First-principles data

DFT-r2SCAN gives monoclinic HfZr5C6 (C2/m) a magnetic moment per atom of 0.00 μ_B/atom.
r2SCAN+rVV10 predicts that triclinic Li7NbO6 (P1) has a magnetic moment per atom of 0.00 μ_B/atom.
DFT-r2SCAN predicts that Hf15TaO32 (P1) (remark: the magnetic order is undecided) has a magnetic moment per atom of 0.02 μ_B/atom.
DFT-r2SCAN predicts that hexagonal Zr6Ti4Al3Sb3 (P-62m) has a magnetic moment per atom of 0.00 μ_B/atom.
DFT-r2SCAN gives monoclinic Ti5VC3 (C2/m) a magnetic moment per atom of 0.00 μ_B/atom.
r2SCAN+rVV10 predicts that orthorhombic CaCd3O4 (Cmmm) has a magnetic moment per atom of 0.00 μ_B/atom.
DFT-r2SCAN gives monoclinic Sc3TeSe (P2_1/m) a magnetic moment per atom of 0.00 μ_B/atom.
DFT-r2SCAN gives tetragonal InAlSb2 (P-4m2) a magnetic moment per atom of 0.00 μ_B/atom.
DFT-r2SCAN predicts that monoclinic HgCd2O3 (C2/m) has a magnetic moment per atom of 0.00 μ_B/atom.
r2SCAN+rVV10 gives orthorhombic Ag2SbSe3 (Pnma) a magnetic moment per atom of 0.00 μ_B/atom.
DFT-r2SCAN gives monoclinic Pr7InNb8O32 (C2) (remark: 4f moments left out) a magnetic moment per atom of 0.00 μ_B/atom.
DFT-r2SCAN gives hexagonal ScMgAl (P6_3/mmc) a magnetic moment per atom of 0.00 μ_B/atom.
DFT-r2SCAN gives orthorhombic Dy4Ni3Ir (Pmm2) (remark: 4f moments left out) a magnetic moment per atom of 0.00 μ_B/atom.
r2SCAN+rVV10 gives 2H-AuAlO2 (P6_3/mmc) a magnetic moment per atom of 0.00 μ_B/atom.
r2SCAN+rVV10 predicts that SrSi2O5 (P-1) has a magnetic moment per atom of 0.00 μ_B/atom.
DFT-r2SCAN gives orthorhombic MoAl2 (Cmcm) a magnetic moment per atom of 0.00 μ_B/atom.